Calculated properties

the aqueous cleavage of the Hf-O bond of Hf(OH)F2-OHf(OH)3 (a cluster model of HfO2) by HF with H3O⁺, 3 further explicit waters, etchant at 1 mol/L, its parts already together, a path on which the metal first binds the new group
functional: PBE0-D3(BJ)/SMD//B3LYP-D4
remark: this method missed its lab check; a structure keeps a stray imaginary mode; includes the metal's uptake of water; the metal may hold too few waters; forms with a further bridge, which can be much lower, were left out
Gibbs energy of the first transition state relative to the separated reactants (Hf-F forms, 25 °C): -99.7 kJ/mol

aqueous OH⁻ etching of the Si–Si bond in SiF3-SiH2PH2, a cluster model of P-doped Si, associative pathway, 3 additional explicit waters, etchant concentration 1 mol/L
functional: DLPNO-CCSD(T)/CBS//B3LYP-D4 plus ωB97M-V/SMD solvation
remark: this method missed its lab check; no saddle was found, so a constrained structure stands in for it
Gibbs energy of the first transition state relative to the separated reactants (Si-O forms and H transfer, 25 °C): 47.5 kJ/mol

oxidation of the Ge–Sn bond in the GeSn cluster model GeF3-SnH3 by HO2⁻ in water, multistep oxidation in 1 M etchant with 3 extra explicit solvent waters
functional: ωB97M-V/C-PCM//B3LYP-D4
remark: this method missed its lab check; no saddle was found, so a constrained structure stands in for it; in ωB97M-V/SMD it lies below a neighboring minimum, so is no barrier from that side
Gibbs energy of the first transition state relative to the separated reactants (Ge-O forms, 25 °C): 72.7 kJ/mol

aqueous cleavage of the Si-O bond of Si-OH at a bridgehead of the cage Si(OSiH2O)3SiH (a cluster model of SiO2) by acid hydrolysis with H3O⁺, associative pathway, 3 additional explicit waters, etchant concentration 1 mol/L
functional: r2SCAN-D4/SMD//B3LYP-D4
remark: this method missed its lab check; in ωB97M-V/SMD it lies below a neighboring minimum, so is no barrier from that side; probably too high, as the hydronium must stay beside the bond
Gibbs energy of the first transition state relative to the separated reactants (Si-O forms and H transfer, 25 °C): 74.0 kJ/mol
Gibbs energy of the second transition state relative to the separated reactants (Si-O breaks and H transfer, 25 °C): 75.7 kJ/mol